Simulation summary

Crystal, Space group, Method, Result
W₃Ge₅As, P4/nmm, "a learned potential, on a structure that the potential relaxed and DFT didn't", "volume by a learned potential, on a structure that it relaxed and DFT didn't 15.36 Å³ per atom; formation energy by a learned potential, on a structure that it relaxed and DFT didn't 0.089 eV per atom; energy above rivals by a learned potential, on a structure that it relaxed and DFT didn't 113 meV per atom"
HgTe₆ (mercury telluride), C2, r2SCAN+rVV10, volume 33.4 Å³/atom